DFT results

Within MACE-MPA-0 (machine-learned potential), neutral Au(Sn) (site 2 of 3) in AuCu5Sn3Bi3 (space group P3m1, No. 156) (36-atom supercell, referenced to the pure elements) is found to have a defect formation energy of 0.39 eV.

Within AM05, neutral S(i) in Tl2PbHfS4 (space group C2/c, No. 15) (32-atom supercell, referenced to the pure elements) (remark: doubtful: it includes the strain energy of another functional's geometry) is found to have a defect formation energy of 1.00 eV.

Within BEEF-vdW, neutral V(Au) (8-fold site) in Y4Au3Zn (space group P4/mmm, No. 123) (32-atom supercell, referenced to the pure elements) (remark: doubtful: it includes the strain energy of another functional's geometry) is found to have a defect formation energy of 2.09 eV.

Neutral V(Ag) (6-fold site) in Ca3Ag4Al7 (space group P-1, No. 2) (28-atom supercell, referenced to the pure elements) was studied in SevenNet-l3i5 (machine-learned potential), where its defect formation energy equals 0.89 eV.

Within r2SCAN meta-GGA, neutral V(Ti) (site 4 of 4) in HfTi4C2N3 (space group R3m, No. 160) (40-atom supercell, referenced to the pure elements) is found to have a defect formation energy of 6.21 eV.

Within WC, neutral Ge(Ti) (site 3 of 3) in Ti3GeO8 (space group P2, No. 3) (24-atom supercell, referenced to the pure elements) (remark: doubtful: it includes the strain energy of another functional's geometry) is found to have a defect formation energy of 4.52 eV.

A neutral As vacancy in AgIn3As2Se2 (space group P-4m2) (32-atom cell, from the pure elements) was studied in MACE-MPA-0 (machine-learned potential), where its defect formation energy equals 2.03 eV.

Neutral V(Ga) (site 1 of 3) in Ga2AlN3 (space group P-4m2, No. 115) (48-atom supercell, referenced to the pure elements) was studied in DFT (PBEsol) (remark: doubtful: the cell, or its vacuum, may be too small for this result), where its defect formation energy equals 6.80 eV.

A neutral La-on-In antisite in CaLa2In (space group P4/mmm) (32-atom cell, from the pure elements) was studied in HSE06 hybrid DFT (remark: doubtful: it includes the strain energy of another functional's geometry), where its defect formation energy equals 2.60 eV.

Neutral O(i) in double perovskite Cs2NaSbCl6 (space group Fm-3m, No. 225) (30-atom supercell, referenced to the pure elements) was studied in MACE-MPA-0+D3(BJ) (machine-learned potential), where its defect formation energy equals 0.52 eV.

Within SevenNet-0 (machine-learned potential), neutral Pt(Pd) in Fe12PtPd3 (space group Im-3m, No. 229) (32-atom supercell, referenced to the pure elements) is found to have a defect formation energy of -0.47 eV.

Within PET-OMat-S (machine-learned potential), neutral La(Ti) in LaTi2Rh2 (space group I4/mmm, No. 139) (25-atom supercell, referenced to the pure elements) is found to have a defect formation energy of 1.36 eV.

Within MACE-MPA-0 (machine-learned potential), neutral V(Al) (site 1 of 3) in InAl5As6 (space group R3, No. 146) (24-atom supercell, referenced to the pure elements) is found to have a defect formation energy of 3.47 eV.

Within PET-OMat-S (machine-learned potential), a neutral Sc interstitial in Sc4AuGa3 (space group Pmm2) (32-atom cell, from the pure elements) is found to have a defect formation energy of 2.68 eV.

Neutral V(Hf) in Hf2Mo4CN5 (space group C2, No. 5) (36-atom supercell, referenced to the pure elements) was studied in r2SCAN meta-GGA, where its defect formation energy equals 3.85 eV.

Within PET-OMat-S (machine-learned potential), a neutral Nb vacancy in Nb6RuAu (space group Pm-3) (32-atom cell, from the pure elements) is found to have a defect formation energy of 2.60 eV.

A neutral Se vacancy in Tl2SeBr6 (space group I4/m) (36-atom cell, from the pure elements) was studied in r²SCAN+rVV10, where its defect formation energy equals 2.83 eV.

A neutral Ga vacancy (site 5 of 5) in In3Ga5Se6S2 (space group P3m1) (48-atom cell, from the pure elements) was studied in HSE06+D3(BJ) (remark: doubtful: it includes the strain energy of another functional's geometry), where its defect formation energy equals 3.42 eV.

Neutral v(V) in VCr3 (space group Cmcm, No. 63) (32-atom supercell, V-rich conditions) was studied in r²SCAN+rVV10, where its defect formation energy equals 4.18 eV.

Neutral Mg(La) in Mg2LaAg (space group F-43m, No. 216) (64-atom supercell, referenced to the pure elements) was studied in PET-MAD-S 1.6 (machine-learned potential), where its defect formation energy equals 0.93 eV.

Within PET-OMat-S (machine-learned potential), neutral v(V) (site 5 of 6) in V14WMo (space group Cmmm, No. 65) (32-atom supercell, referenced to the pure elements) is found to have a defect formation energy of 2.63 eV.

Neutral C(i) in Cr3As (space group Pm-3n, No. 223) (32-atom supercell, referenced to the pure elements) was studied in DFT-LDA (remark: doubtful: it includes the strain energy of another functional's geometry), where its defect formation energy equals 3.44 eV.

Within r²SCAN+D3(BJ)-ATM+SOC, neutral V(S) (site 4 of 6) in Zn7S6Te (space group R3m, No. 160) (42-atom supercell, referenced to the pure elements) (remark: doubtful: it includes the strain energy of another functional's geometry) is found to have a defect formation energy of 4.40 eV.

Within SevenNet-0 (machine-learned potential), neutral N(i) in TiMoSi (space group Pnma, No. 62) (24-atom supercell, referenced to the pure elements) is found to have a defect formation energy of -0.84 eV.